4-layer GaSe stack with AbbA BaaB AccA CaaC stacking, stacking notation starts at the bottom, capitals mark anions
functional: rev-vdW-DF2 with spin-orbit coupling
remark: not checked against measurements
energy of the top of the valence band measured from the vacuum level on the upper side, at 0.11 of the distance from Γ to K: -5.431 eV
VBM weight on layer 1 from the bottom: 14 %
VBM weight on layer 2 from the bottom: 34 %
VBM weight on layer 3 from the bottom: 36 %
VBM weight on layer 4 from the bottom: 16 %
conduction band minimum at Γ relative to the top vacuum level: -4.409 eV

Ir atom dissolved interstitially in amorphous Si₂N₂O, q = +1 e, Fermi level in mid-gap, arithmetic mean over the global-minimum sites of the cells
functional: r2SCAN+rVV10 on r2SCAN geometries
remark: not checked against measurements; a learned potential made the glass; the guest binds to a flaw of the glass in some cells
E_sol (ref. bulk Ir): 3.83 eV
solution energy relative to a free Ir atom: -3.75 eV